When the reaction Ru(dmpd)* + H2 → RuH* + Hdmpd on amorphous SiO2 with 4.1 OH per nm², carrying the product of O-H* + Ru(dmpd)2 → O-Ru(dmpd)* + Hdmpd (1.45 nm² cell, gas at 10 Pa) is calculated with transition-state theory on optB88-vdW//r2SCAN+rVV10 (remark: not checked against measurements; a spin crossing wasn't calculated; one patch of a glass that a learned potential made; the precursor's own reaction is doubtful; the product can fall back, so it assumes a further step that takes 1 s; the slab has a lower form), the log10 of the site-normalized net reaction rate in s⁻¹ at 150 °C, with competing channels neglected is -9.3, the log10 of the site-normalized net reaction rate in s⁻¹ at 250 °C, with competing channels neglected is -9.6, the log10 of the site-normalized net reaction rate in s⁻¹ at 350 °C, with competing channels neglected is -9.8 and the log10 of the site-normalized net reaction rate in s⁻¹ at 450 °C, with competing channels neglected is -9.7.
We ran transition-state theory on optB88-vdW//r2SCAN+rVV10 on the reaction butanal → C4H7O* + H* (by C-H scission) on W(110) (clean surface) (lateral cell area 1.13 nm², under 10 Pa of gas) (remark: r2SCAN+rVV10 missed its lab check on sticking probabilities; assumes that the H is carried off) and found that its log10 of the site-normalized net reaction rate in s⁻¹ at 150 °C, with competing channels neglected is 4.5, its log10 of the site-normalized net reaction rate in s⁻¹ at 250 °C, with competing channels neglected is 4.4, its log10 of the site-normalized net reaction rate in s⁻¹ at 350 °C, with competing channels neglected is 4.4 and its log10 of the site-normalized net reaction rate in s⁻¹ at 450 °C, with competing channels neglected is 4.4.
When the reaction PhSH → SPh* + H* (by S-H scission, with the H going to the surface's N; PhSH = benzenethiol) on clean (100)-oriented TiN surface (lateral cell area 1.16 nm², under 10 Pa of gas) is calculated with transition-state theory on r2SCAN+rVV10 (remark: this method missed its lab check on sticking probabilities; the product can fall back, so it assumes a further step that takes 1 s), the log10 of the site-normalized net reaction rate in s⁻¹ at 150 °C, with competing channels neglected is 2.7, the log10 of the site-normalized net reaction rate in s⁻¹ at 250 °C, with competing channels neglected is -0.2, the log10 of the site-normalized net reaction rate in s⁻¹ at 350 °C, with competing channels neglected is -2.4 and the log10 of the site-normalized net reaction rate in s⁻¹ at 450 °C, with competing channels neglected is -4.0.
When the reaction OH* + AcOH → OAc* + H2O (AcOH = acetic acid) on β-Si$_{3}$N$_{4}$(0001) with 6.0 OH/nm² and 6.0 NH/nm² (lateral cell area 1.50 nm², under 10 Pa of gas) is calculated with transition-state theory on HSE06-D3(BJ)//r2SCAN+rVV10 (remark: r2SCAN+rVV10 missed its lab check on sticking probabilities; the slab has a lower form), the log10 of the site-normalized net reaction rate in s⁻¹ at 150 °C, with competing channels neglected is -13.2, the log10 of the site-normalized net reaction rate in s⁻¹ at 250 °C, with competing channels neglected is -10.9, the log10 of the site-normalized net reaction rate in s⁻¹ at 350 °C, with competing channels neglected is -9.3 and the log10 of the site-normalized net reaction rate in s⁻¹ at 450 °C, with competing channels neglected is -8.1.